DFT results

Compound; Symmetry; System; Theory; Result
Ta2RuNiSi2; R3m, No. 160; -; MACE-MPA-0 (machine-learned potential); "shear modulus (Hill average) 65.02 GPa; Young's modulus (Hill average) 177.7 GPa; elastic constant C11 295.1 GPa; elastic constant C12 169.2 GPa; elastic constant C13 185.6 GPa; elastic constant C33 340.4 GPa"
MnAu2Sn6; Immm, No. 71; -; DFT (PBEsol); "density of states within about 0.2 eV of the Fermi level 0.545 states/eV per atom; spin polarisation near the Fermi level -14.13 %; largest spin moment on one atom 2.876 μB"
TaPt8; I4/mmm, No. 139; (001) surface plane, 7.8 Å thin film; DFT (PBEsol); work function 5.4 eV
Zr2PtSi2; Immm, No. 71; -; DFT (PBEsol); density of states within about 0.4 eV of the Fermi level 0.546 states/eV per atom